We ran r2SCAN on the strontium gadolinium ruthenium oxide Sr2GdRuO6 (C2/m, monoclinic) and found that its gap slope with pressure is -6.3 meV/GPa, its calculated gap slope with log volume is 0.92 eV, its calculated least direct gap slope with log volume is 1.11 eV, its log moment slope with log volume is 0.07 and its hydrostatic bulk modulus is 146 GPa. When the cobalt molybdenum sulfide CoMo2S4 (C2/c, monoclinic) is calculated with r2SCAN, the gap slope with pressure is -10.6 meV/GPa, the calculated gap slope with log volume is 1.06 eV, the calculated least direct gap slope with log volume is 0.04 eV, the log moment slope with log volume is 0.83 and the hydrostatic bulk modulus is 100 GPa. We ran r²SCAN+rVV10 on the lead sulfide PbS2 (Pa-3, cubic) and found that its gap slope with pressure is -49.8 meV/GPa, its calculated gap slope with log volume is 2.43 eV, its calculated least direct gap slope with log volume is 1.52 eV and its hydrostatic bulk modulus is 48.8 GPa. We ran r²SCAN+rVV10 on C14H26AuF6N10Ni2O4P (P-1) and found that its gap slope with pressure is -24.9 meV/GPa, its calculated gap slope with log volume is 0.43 eV, its calculated least direct gap slope with log volume is 0.37 eV, its log moment slope with log volume is -0.01 and its hydrostatic bulk modulus is 17.1 GPa.